Calculated properties

Zr4Rh7Si6 [Im-3m] / isotropic Eliashberg theory in r2SCAN / isotropic Eliashberg Tc (r2SCAN, SOC-corrected where applicable) 0.2 K
Pd3Al2 [I4/mmm], (112) surface / r2SCAN / electron work function 4.63 eV
orthorhombic Ho₃Cu₆Sn₅ [Immm] / r2SCAN / mass per unit volume 9.16 g cm⁻³ / formation energy with respect to competing phases 27 meV atom⁻¹ / electronic DOS g(EF) 0.26 per eV per atom
Zr3WN6 [Cmc21] / TASK / computed smallest vertical gap minus fundamental gap at the TASK level 0.29 eV
monoclinic Ag₄HgGe₂S₇ [Cc] / HSE06 / HSE06 Fermi surface complexity factor for electrons 0.9 / minimum eigenvalue of the electron effective mass tensor at the HSE06 level 0.17 m₀ / largest principal electron effective mass (HSE06) 0.23 m₀ / smallest HSE06-calculated vertical energy difference between the electron band and the next band near the CB edge 1.09 eV / assured n-type complexity factor calculated with the HSE06 hybrid functional 0.9 / assured DOS mass md* for electrons from HSE06 0.20 m₀
tetragonal CuSnIrS₄ [P4₁22] / r2SCAN+rVV10 / mass per unit volume 6.42 g cm⁻³ / formation energy with respect to competing phases -73 meV atom⁻¹ / crystal binding energy relative to isolated atoms 4.51 eV atom⁻¹
double perovskite Ba2MnWO6 [Fm-3m], temperature: 300, mass of: W, mass: 96.0 / Boltzmann equation in the hybrid HSE06, with W's mass set to 96 / average fractional linewidth Γ/ω at room temperature from the HSE06 phonon BTE with a fictitious mass for one atomic species 2.66 % / off-diagonal share of the phonon thermal conductivity at room temperature in an HSE06 BTE calculation with the mass of one atomic species changed 9.45 % / relative contribution of four-phonon processes to the scattering of heat-carrying modes at room temperature, from the HSE06 Boltzmann transport equation with the atomic mass of one element modified 15.4 % / Λ50% of κL accumulation (300 K, BTE, HSE06, one element's mass changed) 8.2 nm
hexagonal Cd₂SbTe [P-6m2] / r2SCAN+rVV10 / plasma energy along the a direction 5.27 eV / ωp (E ∥ b) 5.27 eV / ωp (E ∥ c) 2.91 eV / intraband plasma frequency maximised over crystal directions 5.27 eV
τ-Zr₂Co₂₁B₆ / r2SCAN / maximum local magnetic moment 2.13 Bohr magnetons / saturation magnetisation μ_0M_s 1.09 T / abs(P(EF)) 63 % / energy of the lowest non-ferromagnetic order relative to the ferromagnetic state 19 meV per magnetic atom
Y3Au4Zn2 [Amm2], (122) surface / r2SCAN+rVV10 / surface energy per unit area 1.40 J m⁻²
monoclinic Ca₂Ti₃O₈(31-1) surface [C2/m] / r2SCAN+U / surface energy per unit area 0.77 J m⁻²
Gd3AlO [Pm-3m] / r2SCAN / shear modulus μ 51 GPa / elastic modulus (E) 128 GPa
lapieite (CuNiSbS₃) / r2SCAN+rVV10 / magnetic moment 0.00 μB/atom
monoclinic TaSe₄ [C2/c] / r2SCAN+rVV10 / magnetic moment 0.00 μB/atom
PrNHCl [Pnma] / rev-vdW-DF2 / mean atomic volume 15.8 Å3/atom
rhombohedral Zr₈N₅ [R-3m] / anisotropic Eliashberg theory in r2SCAN / anisotropic Migdal–Eliashberg critical temperature Tc (r²SCAN, SOC-corrected where applicable) 5.9 K
trigonal Tl₂SnP₂S₆ [P-3m1] / r2SCAN with spin-orbit coupling / energy gap from the r2SCAN meta-GGA with spin-orbit interaction 0.68 eV
tetragonal InAlSb₂ [P-4m2] / r2SCAN / compression modulus 50 GPa
monoclinic CuSn₂As₃ [Cc] / r2SCAN / mass per unit volume 5.69 g cm⁻³ / formation energy with respect to competing phases -51 meV atom⁻¹ / crystal binding energy relative to isolated atoms 3.25 eV atom⁻¹ / electronic DOS g(EF) 0.02 per eV per atom
tetragonal Fe₄Ge(321) surface [I4/m] / r2SCAN / electron work function 4.15 eV
β-CrPO4 [Cmcm], temperature: 300, mass of: Cr, mass: 69.7 / Boltzmann equation in the hybrid HSE06, with Cr's mass set to 69.7 (remark: without scattering by spins) / direction-averaged lattice thermal conductivity κ_lat at room temperature from the HSE06 phonon BTE with one element's atomic mass altered 28.50 W/m·K / κL along the highest-κL direction with one element's mass modified (BTE, HSE06, 300 K) 34.17 W/m·K / lattice thermal conductivity along the least conductive direction at room temperature (BTE, HSE06, atomic mass of one element changed) 24.78 W/m·K / phonon thermal conductivity anisotropy (highest/lowest direction) at room temperature from the Boltzmann equation in HSE06, with mass substitution on one element 1.38 / directionally averaged lattice thermal conductivity of the isotopically pure crystal at room temperature from the Boltzmann transport equation using HSE06, with an altered atomic mass for one element 28.73 W/m·K / a-axis lattice thermal conductivity at room temperature (BTE, HSE06, atomic mass of one element modified) 34.17 W/m·K
Ag2ZnSiSe4 [I-4] / HSE06 / formation enthalpy -0.51 eV atom⁻¹
tetragonal Hf₂Pd₃Cu [P4mm] / r2SCAN / shear modulus μ 65 GPa / elastic modulus (E) 173 GPa
gamma-GaSe(11-20) surface / r2SCAN+rVV10 / surface energy per unit area 0.84 J m⁻²
monoclinic Sc₂GeO₅ [C2/c] / r2SCAN / phonon mean free path at 50% cumulative lattice thermal conductivity at room temperature (BTE, r2SCAN) 82.1 nm / four-phonon contribution to the total scattering rate of heat-carrying phonons at room temperature (BTE, r2SCAN) 3.1 %
orthorhombic Ca₇Tl₂AlO₂(010) surface [Amm2] / r2SCAN+rVV10 / surface energy per unit area 0.89 J m⁻²
KCo4Sb12 [Im-3] / r2SCAN / mass per unit volume 7.52 g cm⁻³ / formation energy with respect to competing phases 14 meV atom⁻¹ / crystal binding energy relative to isolated atoms 3.12 eV atom⁻¹ / electronic DOS g(EF) 0.20 per eV per atom
rhombohedral CaUO₄ / HSE06 / computed minimum direct energy gap 4.22 eV / mass per unit volume 7.52 g cm⁻³ / formation energy with respect to competing phases -69 meV atom⁻¹ [expt.: density = 7.45 g/cm³]
MgZn4O5 [P3m1], wavelength: 443, thickness: 2000, diameter: 50, bias: 3, gap: HSE06, bands: semilocal / AMSET (on r2SCAN's bands) / electron drift mobility in the photodiode 181.3 cm² V⁻¹ s⁻¹ / hole drift mobility in the photodiode 12.4 cm² V⁻¹ s⁻¹
Sc2CdN [Cmcm] / r2SCAN / formation enthalpy -1.21 eV atom⁻¹
Ba2NiZn [R3m] / r2SCAN+rVV10, with independent particles / k (film, λ = 193 nm) 1.06 / film RI at 193 nm 0.96 / film thickness required to reach an optical density of 3 at 193 nm 106 nm
tetragonal Sc₄FeAl₃ [P4/mmm] / r2SCAN (remark: the magnetic order is undecided) / magnetic moment 0.12 μB/atom